First-principles data

Q: What does DFT (PBEsol) give for Pt2Ga2Sn (P-3m1)?
A: The density of states within about 0.2 eV of the Fermi energy is 0.267 states/eV per atom.